Within DFT-PBEsol, Y2HfNbSi2 [P-4m2] is found to have a bulk modulus of 103 GPa.
LaScSb [I4/mmm] was studied in DFT-PBEsol, where its bulk modulus equals 68 GPa.
Within SevenNet-0 (machine-learned potential), LaAlB2O6 [R-3] is found to have a bulk modulus of 142 GPa.
Within AM05, Mg2CdZnO4 [I-42m] is found to have a bulk modulus of 120 GPa.